Calculated properties

Task: estimate the r²SCAN+rVV10 result for a surface Mo atom (bonded to O and 10 Mo, and to O of the adsorbate; 1.1 Å below the adsorbate-free surface's top heavy atom) beside intact adsorbed acetone on Mo(110), with half a layer of O in threefold hollows (2×1) (coverage 0.89 per nm²).
Answer: bond length Mo-O 2.06 Å, shortest bond length Mo-Mo 2.62 Å, longest bond length Mo-Mo 3.18 Å and bond length Mo-O (to the adsorbate) 2.19 Å